Calculated properties

[HSE06+D3] CuI-IV: calculated band gap = 2.98 eV [expt.: CuI (γ, zincblende, F-43m): band gap = 3.12 eV (0 K, direct)]